Pt2Fe2Zr4Sb3As (C2, monoclinic)
functional: MACE-MPA-0 (machine-learned potential)
ΔE_mix vs. I-42d Zr2FePtSb2 and I-42d Zr2FePtAs2: 10.99 meV atom⁻¹

PtFeZr2SbAs (Cc, monoclinic)
functional: DFT-HSE06
ΔE_mix vs. I-42d Zr2FePtSb2 and I-42d Zr2FePtAs2: 20.95 meV atom⁻¹